ordered HfRhGa$_{0.5}$Al$_{0.5}$ (space group P$\bar{6}$m2, #187) was studied in MACE-MPA-0 (machine-learned potential) (remark: without LO-TO splitting), where its highest Γ-point phonon frequency equals 337 1/cm. Within MACE-MPA-0+D3(BJ) (machine-learned potential), SnAl$_2$CdO$_6$ (space group P$\bar{3}$m1, #164) (remark: without LO-TO splitting) is found to have a highest Γ-point phonon frequency of 803 1/cm. CuCs$_2$H$_4$ (space group I4/mmm, #139) was studied in SevenNet-0 (machine-learned potential) (remark: doubtful: it relaxed to a cell whose proportions differ from the given one's by over 8%; without LO-TO splitting), where its highest Γ-point phonon frequency equals 1132 1/cm. AgRu$_4$Nb$_3$ (space group I4/mmm, #139) was studied in DFT (PBEsol) (remark: without LO-TO splitting), where its highest Γ-point phonon frequency equals 254 1/cm. Within SevenNet-l3i5 (machine-learned potential), ordered Zr$_{0.5}$Ti$_{0.5}$NiGe$_2$ (space group P4mm, #99) (remark: without LO-TO splitting) is found to have a highest Γ-point phonon frequency of 278 1/cm. SnCr$_7$ (space group I4/mmm, #139) was studied in r2SCAN meta-GGA (remark: doubtful; without LO-TO splitting), where its highest Γ-point phonon frequency equals 271 1/cm. Within HSE06 hybrid DFT, Al$_4$NiCo$_2$ (space group R$\bar{3}$m, #166) (remark: without LO-TO splitting) is found to have a highest Γ-point phonon frequency of 391 1/cm. Within WC, AuAlS2 (space group P42/m) (remark: doubtful: it relaxed to a cell whose proportions differ from the given one's by over 8%; without LO-TO splitting) is found to have a highest Γ-point phonon frequency of 500 1/cm. Sc$_2$Y$_2$Ge$_2$N (space group I4/mmm, #139) was studied in PET-OMAD-S (machine-learned potential) (remark: without LO-TO splitting), where its highest Γ-point phonon frequency equals 527 1/cm. ordered BiSbSe$_{0.5}$Te$_{2.5}$ (space group Cm, #8) was studied in PET-MAD-S 1.6+D3(BJ) (machine-learned potential) (remark: without LO-TO splitting), where its highest Γ-point phonon frequency equals 179 1/cm. Within PET-OMat-S (machine-learned potential), Ga$_4$Fe$_5$Si (space group P4/mmm, #123) (remark: without LO-TO splitting) is found to have a highest Γ-point phonon frequency of 341 1/cm. Within PET-OMAD-S (machine-learned potential), Mo$_2$P (space group I4/mcm, #140) (remark: without LO-TO splitting) is found to have a highest Γ-point phonon frequency of 406 1/cm. Ga$_2$PdF$_5$ (space group P4/mmm, #123) was studied in SevenNet-l3i5 (machine-learned potential) (remark: without LO-TO splitting), where its highest Γ-point phonon frequency equals 515 1/cm. Within PET-OMat-S (machine-learned potential), Zn$_6$La$_2$Ca (space group P6/mmm, #191) (remark: without LO-TO splitting) is found to have a highest Γ-point phonon frequency of 174 1/cm. Within r2SCAN meta-GGA, rock-salt NbC (remark: doubtful; without LO-TO splitting) is found to have a highest Γ-point phonon frequency of 511 1/cm. Experiment gives it a zone-centre TO phonon of 17 THz (zone-centre optical mode, TO and LO not distinguished). Within SevenNet-l3i5 (machine-learned potential), CaPt3Si2 (space group P6/mmm) (remark: without LO-TO splitting) is found to have a highest Γ-point phonon frequency of 363 1/cm.